Calculated properties

Calculations on an As dangling bond backed by one each of As, Ga and In, with a NH$_2$ group added, near the interface of Al$_2$O$_3$ on As-terminated In$_{0.5}$Ga$_{0.5}$As(001) (0.9 Å inside the In$_{0.5}$Ga$_{0.5}$As from interface 1, where its top As-terminated (001) surface meets Al$_2$O$_3$) with r²SCAN (remark: one site in one model; the passivant also bonds to other atoms; its depth differs with its charge; this method missed its lab check) yield a N–H interatomic distance, q = 0 of 1.022 Å, a harmonic N-H stretch frequency at charge 0 of 3404 cm-1, an anharmonic N-H stretch wavenumber, charge state 0 of 3238 cm-1, a N-D stretch frequency in the harmonic approximation, charge state 0 of 2487 cm-1 and an anharmonic N-D stretching frequency, charge state 0 of 2399 cm-1.